ZrPbO3 in I4/m, No. 87; PBE; conduction-band effective mass 0.43 m_0
Sn2CdAs2 in R-3m, No. 166; LDA; average DOS within approximately ±0.2 eV of the Fermi level 0.277 states/eV per atom
CuCoFe2 in Cmcm, No. 63; EAM (force field); V/N 11.7 Å³ per atom
Re2S3Te in Pmn21; rev-vdW-DF2; ΔHf -0.24 eV per atom